DFT results

Al2Cl5F (I4/mmm) by vdW-DF-cx => effective mass of electrons 0.24 m_e
W3Mo2 (C2/m), (100) surface, 6.4 Å film by r²SCAN (remark: doubtful: it includes the strain energy of another functional's geometry) => surface energy γ 3.80 J m⁻²
chalcopyrite CuGaSe₂(110) slab (No. 122), 13.8 Å film by GGA-PBEsol => mean nearest-neighbour distance 2.368 Å, geometric slab thickness excluding atomic radii 12.51 Å, minimum interatomic distance 2.304 Å
GaAlNP(11-20) slab (No. 156), 7.0 Å film by GGA-PBEsol => valence band maximum below the vacuum level 5.29 eV
CaMg2Sb2, (0001) film, about 8 Å thick, with Pb for the outermost Mg by r²SCAN => CBM depth below vacuum 3.06 eV
Pb₃Sn (No. 12) by GGA-PBEsol => density of states N(E) averaged over approximately EF ± 0.4 eV 0.517 states/eV per atom
Mg₂Zn₄S₃Te₃ (No. 8) by GGA-PBEsol => volume 24.7 Å³ per atom
ordered Ge₀.₂Si₀.₈ (No. 8), neutral Ge vacancy (site 2 of 2), 30-atom cell, Si-rich by PET-MAD-S 1.6 (machine-learned potential) => defect formation energy 4.00 eV
LiBiCl₄ (No. 12), 2D form, 3 layers by HSE06@PBE => valence band maximum below the vacuum level 8.10 eV
ordered Ga₀.₅Al₀.₅BN₂ (No. 156) by GGA-PBEsol => lattice parameter along the a axis 2.862 Å, unit-cell edge length c 9.461 Å, mass density 4.315 g/cc, mean nearest-neighbour distance 1.646 Å, minimum interatomic distance 1.508 Å
ordered NbS₁.₅Te₀.₅ (No. 31), 2D form, 2 layers by r²SCAN => density of states N(E) averaged over approximately EF ± 0.2 eV 0.699 states/eV per atom
MoSeTe (No. 186), 2D form, 2 layers by PBE+D3(BJ) (remark: doubtful) => CBM depth below vacuum 3.44 eV
KCu₃O₂ (No. 166), neutral O vacancy, 24-atom cell, from the pure elements by MACE-MPA-0 (machine-learned potential) => defect formation energy 3.53 eV
W₃GeSi₅ (No. 8) by GGA-PBE => lattice parameter along the a axis 8.573 Å, b-axis length 3.248 Å, unit-cell edge length c 9.754 Å
ZrSnS4 (P2/m), sheet, 2 layers by r²SCAN+rVV10 => valence band maximum below the vacuum level 6.92 eV
zinc-blende NbN(110) slab, 13.5 Å film by r²SCAN => vacuum work function 3.98 eV; vs experiment: NbN (phase not stated): work function 3.92 eV
β-LiAl (Fd-3m), (110) surface, 11.2 Å film by r²SCAN+D3(BJ) => surface energy γ 1.00 J m⁻²
ordered In₀.₅Al₀.₂₅Ga₀.₂₅P(010) slab (No. 8), 4.0 Å film by PBE0@PBE => calculated band gap 3.35 eV; vs experiment: bulk In0.5Al0.25Ga0.25P (alloy, F-43m): band gap 2.25 eV (disordered alloy, at direct-indirect crossover composition)
CuS(001) slab (No. 63), 5.3 Å film by DFT-LDA => density of states N(E) averaged over approximately EF ± 0.2 eV 0.962 states/eV per atom
ordered Sn₁.₅Ge₀.₅SiN₄ (No. 6) by GGA-PBE => effective mass of electrons 0.24 m_e
ordered RuGe₀.₅Si₀.₅ (No. 4) by PET-MAD-S 1.6 (machine-learned potential) (remark: without LO-TO splitting) => maximum zone-center phonon frequency (no LO-TO splitting) 397 1/cm
ordered NiGe₀.₅Si₀.₅(010) slab (No. 11), 6.8 Å film by GGA-PBEsol => mean nearest-neighbour distance 2.269 Å, geometric slab thickness excluding atomic radii 5.322 Å, minimum interatomic distance 2.241 Å
MgZn₂S₃(010) slab (No. 9), 11.5 Å film by DFT-LDA => mean nearest-neighbour distance 2.287 Å, geometric slab thickness excluding atomic radii 9.871 Å, minimum interatomic distance 2.218 Å
BaCu₂As₂(101) slab (No. 139), 11.8 Å film by PBE+D3(BJ) (remark: doubtful: it includes the strain energy of another functional's geometry) => surface energy γ 0.96 J m⁻²
ordered W₀.₇₅Mo₀.₂₅O₃ (No. 75), neutral Mo antisite on the W site (site 3 of 3), 32-atom cell, from the pure elements by GGA-PBEsol => defect formation energy 0.79 eV
chalcopyrite Ga₀.₅Al₀.₅P(110) slab, 3.9 Å film by r²SCAN+D3(BJ) => valence band maximum below the vacuum level 6.05 eV
ordered Cd₀.₆Zn₀.₄S(010) slab (No. 8), 4.0 Å film by PET-OMat-S (machine-learned potential) => surface energy γ 0.28 J m⁻²
W2Re2S4TeSe3 (Pm) by vdW-DF => density of states N(E) averaged over approximately EF ± 0.4 eV 0.394 states/eV per atom
ordered Sn₀.₅Ge₀.₅Te(010) slab (No. 8), 12.9 Å film by PET-OMat-S (machine-learned potential) => surface energy γ 0.21 J m⁻²
InGaSe2 (P-3m1) by HSE06@PBE => calculated minimum vertical band gap 1.027 eV
Y₂AlSnSi₂(010) slab (No. 12), 6.2 Å film by revPBE => calculated band gap 0.00 eV
RuGe(110) slab (No. 221), 4.2 Å film by PET-OMAD-S (machine-learned potential) => surface energy γ 1.48 J m⁻²